DFT results

## monoclinic LaRaBr4 [C2/c, monoclinic]
r2SCAN+rVV10 results
computed band gap with SOC: 0.00 eV

## tetragonal Pt9Mg2Sb [P4/mmm, tetragonal]
DFT (r2SCAN) results
computed band gap with SOC: 0.00 eV

## tetragonal Ga2IrCo [P4/mmm, tetragonal]
DFT (r2SCAN) results
computed band gap with SOC: 0.00 eV

## trigonal Al12Au7Ca2 [P-3, trigonal]
DFT (r2SCAN) results
computed band gap with SOC: 0.00 eV

## tetragonal PuNiCuO6 [P42nm, tetragonal]
r2SCAN+U results
computed band gap with SOC: 0.00 eV

## tetragonal BaPtCm2O5 [P4/mbm, tetragonal]
DFT (r2SCAN) results
computed band gap with SOC: 2.55 eV

## orthorhombic Au2Ag [Pnma, orthorhombic]
DFT (r2SCAN) results
computed band gap with SOC: 0.00 eV

## monoclinic PuCe2N2Te2 [C2/m, monoclinic]
DFT (r2SCAN) results
computed band gap with SOC: 0.00 eV